Computed values

Compound & Method & Remark & Conduction offset (film less substrate) [eV] & experiment \\
\hline
cubic CdS(110)/tetragonal CuGaTe₂(110) interface & r2SCAN+rVV10 with HSE06 band edges & this method missed its lab check & -0.68 & - \\
cubic ZnSe(110)/cubic AlP(110) interface & HSE06 & this method missed its lab check & 0.05 & - \\
cubic GaSb(110)/cubic InAs(110) interface & r2SCAN+rVV10 with HSE06 band edges & this method missed its lab check & 0.90 & the interface of GaSb with InAs: conduction band offset = 0.88 eV (in size) \\
hexagonal ZnO(112̄0)/cubic GaP(100) interface & HSE06 & this method missed its lab check & -1.09 & - \\
cubic AlAs(100)/cubic GaAs(100) interface, lattice match 2 & r2SCAN+rVV10 with dielectric-dependent hybrid r2SCAN band edges & this method missed its lab check & 0.25 & the interface of GaAs with AlAs: conduction band offset = 0.29 eV (AlAs's edge is the higher, 300 K) \\
cubic AlP(100)/cubic GaP(100) interface, lattice match 2 & r2SCAN+rVV10 with HSE06 band edges & this method missed its lab check & -0.62 & - \\
chalcopyrite CuAlTe₂(110)/cubic InAs(110) interface & r2SCAN+rVV10 with HSE06 band edges & this method missed its lab check & 1.75 & - \\
cubic InAs(110)/cubic ZnTe(110) interface & r2SCAN+rVV10 with dielectric-dependent hybrid r2SCAN band edges & this method missed its lab check & -1.76 & - \\
cubic CdS(100)/cubic InP(100) interface, lattice match 2 & r2SCAN+rVV10 with HSE06 band edges & this method missed its lab check & 0.14 & the interface of InP with CdS: conduction band offset = 0.3 eV (CdS's edge is the higher, (110) face, crystalline CdS on InP(110), photoemission) \\
tetragonal CuGaS₂(110)/cubic ZnS(110) interface & r2SCAN+rVV10 & this method missed its lab check & -0.28 & - \\
cubic InAs(100)/cubic AlSb(100) interface, lattice match 2 & r2SCAN+rVV10 with dielectric-dependent hybrid r2SCAN band edges & this method missed its lab check & -1.50 & the interface of AlSb with InAs: conduction band offset = 1.35 eV (in size) \\
cubic AlP(110)/cubic Si(110) interface & HSE06 & this method missed its lab check & 0.03 & - \\
tetragonal CuGaSe₂(110)/cubic GaP(110) interface & HSE06 & this method missed its lab check & -0.66 & - \\
cubic CdS(110)/cubic ZnTe(110) interface & r2SCAN+rVV10 with HSE06 band edges & this method missed its lab check & -1.20 & - \\
Fd-3m Si(100) on Fd-3m Ge(100), fit 2 & r2SCAN+rVV10 with HSE06 band edges & this method missed its lab check & -0.46 & the interface of Ge with Si: conduction band offset = 0.16 eV (Si's edge is the higher, average over several interfaces, amorphous or crystalline overlayers, photoemission) \\
cubic CdS(110)/cubic GaAs(110) interface & r2SCAN+rVV10 with dielectric-dependent hybrid r2SCAN band edges & this method missed its lab check & -0.39 & - \\
cubic AlP(110)/cubic AlAs(110) interface & r2SCAN+rVV10 with HSE06 band edges & this method missed its lab check & -0.45 & - \\
tetragonal CuGaSe₂(110)/cubic AlAs(110) interface & r2SCAN+rVV10 with HSE06 band edges & this method missed its lab check & -0.42 & - \\
cubic GaN(110)/cubic BP(110) interface & r2SCAN+rVV10 with dielectric-dependent hybrid r2SCAN band edges & this method missed its lab check & -0.78 & - \\
cubic CdSe(100)/cubic ZnTe(100) interface, lattice match 2 & r2SCAN+rVV10 & this method missed its lab check & -1.52 & the interface of ZnTe with CdSe: conduction band offset = 1.35 eV (ZnTe's edge is the higher, film) \\
I-42d CuGaTe2(110) on I-42d CuInTe2(110) & HSE06 & this method missed its lab check & 0.41 & - \\
cubic AlSb(110)/tetragonal CuGaTe₂(110) interface & r2SCAN+rVV10 with HSE06 band edges & this method missed its lab check & 0.40 & - \\
F-43m GaAs(110) on F-43m InP(110) & r2SCAN+rVV10 with HSE06 band edges & this method missed its lab check & 0.33 & the interface of InP with GaAs: conduction band offset = 0.43 eV (in size) \\
cubic GaP(110)/cubic ZnS(110) interface & r2SCAN+rVV10 with HSE06 band edges & this method missed its lab check & -0.06 & - \\